{"compound": "Ni2YbP2", "space_group": "Fmmm", "method": "PBEsol", "remark": "doubtful: it relaxed to a cell whose proportions differ from the given one's by over 8%", "volume per atom [Å3/atom]": 13.4}
{"compound": "Ni3CoLa4O10", "space_group": "P-1", "method": "PBEsol", "volume per atom [Å3/atom]": 12.2}
{"compound": "NbCo2Al3", "space_group": "P4/mmm", "method": "r2SCAN", "volume per atom [Å3/atom]": 13.0}
{"compound": "Sc4GeTe4", "space_group": "C2/m", "method": "PET-MAD-S 1.6 (machine-learned potential)", "volume per atom [Å3/atom]": 26.9}